Calculations on In₃BiSb₄O₁₂ (space group P1) with r²SCAN+D4 yield a ⟨ε∞⟩ of 4.279 and a long-wavelength index of refraction (isotropic average) of 2.069. Calculations on HfO₂ (space group Pbcn) with GGA-PBEsol yield a ⟨ε∞⟩ of 4.791 and a long-wavelength index of refraction (isotropic average) of 2.189. Experimentally, HfO2 (phase not stated) has an electronic permittivity of 4 (refractive index squared) and a refractive index of 1.95 (infrared). Calculations on LiAgF2 (space group P63/mmc) with PBEsol+D3(BJ) yield a ⟨ε∞⟩ of 3.534, a long-wavelength index of refraction (isotropic average) of 1.880 and a signed birefringence (nε − nω) of -0.106. With AK13, we obtain for Ga₃B₂P₅ (space group R3m) (remark: doubtful) a ⟨ε∞⟩ of 8.761 and a long-wavelength index of refraction (isotropic average) of 2.960. Calculations on CdMgAsO₄F (space group C2/c) with GGA-PBEsol yield a ⟨ε∞⟩ of 3.479 and a long-wavelength index of refraction (isotropic average) of 1.865. With r²SCAN+D3(BJ)-ATM, we obtain for LiNbO3-type MgTiO3 (space group R3c) a ⟨ε∞⟩ of 4.693, a long-wavelength index of refraction (isotropic average) of 2.166 and a signed birefringence (nε − nω) of -0.113. In experiments on MgTiO3 (geikielite (hexagonal), R-3), the refractive index is 2.19 (mean index). Calculations on ZnHgO2 (space group C2/c) (-4.5% biaxial strain in the (001) plane) with GGA-PBEsol (remark: doubtful) yield a ⟨ε∞⟩ of 7.218 and a long-wavelength index of refraction (isotropic average) of 2.687. Calculations on FeSeS (space group Pmn21) with GGA-PBEsol (remark: doubtful) yield a ⟨ε∞⟩ of 23.05 and a long-wavelength index of refraction (isotropic average) of 4.801.